Simulation summary

[r²SCAN] ordered KInI0.5Br2.5 (P1): ΔHf = -1.4 eV atom⁻¹
[HSEsol] Ti2NbSi6 (C222): density of electronic states g(E) within roughly 0.4 eV on either side of the Fermi level = 0.244 states/eV per atom
[r²SCAN] SrMg4La5 (P4/mmm): density of electronic states g(E) within roughly 0.4 eV on either side of the Fermi level = 1.111 states/eV per atom
[HSE06] LaZnPO (P4/nmm), (100) surface, 8.0 Å film: computed E_gap = 2.0 eV [expt.: bulk LaZnPO (P4/nmm): band gap = 1.5 eV (approximate)]
[HSE03] CaAuZn3 (I4mm), (100) surface, 6.1 Å film (remark: doubtful: it includes the strain energy of another functional's geometry): specific surface energy = 0.8 J/m2
[PBEsol] ScFeGe (I4/mmm), Zn dopant on a Ge site, 1 in every 10 substituted: energy of substitution = 1.8 eV
[PBEsol] ordered In0.5Al0.5S (Ima2), Ge dopant on an Al site, 1 in every 8 substituted (remark: doubtful): energy of substitution = 2.8 eV
[r²SCAN+D3(BJ)] HgB2C8N8 (P-3m1), sheet, 1-layer: conduction band minimum below the vacuum level = 4.7 eV
[r²SCAN] In5GaAs4Sb2 (Pmm2), Sn dopant on an In site (site 1 of 5), 1 in every 10 substituted (remark: doubtful): energy of substitution = 1.0 eV
[r²SCAN] MnRh5In4 (101) surface (P4/mmm), slab thickness = 12.4 Å: specific surface energy = 2.0 J/m2
[r²SCAN+rVV10] Sn2BiSb3Te8 (Cm), neutral Sn on the Te site (site 7 of 8), periodic cell with 42 atoms: computed largest Eg near the Fermi energy = 0.369 eV, computed energy gap between occupied and unoccupied states = 0.000 eV
[rVV10] Hf2PtS3Se3 (Cm), sheet, 1 layer (remark: doubtful): electron effective mass m* = 1.09 m0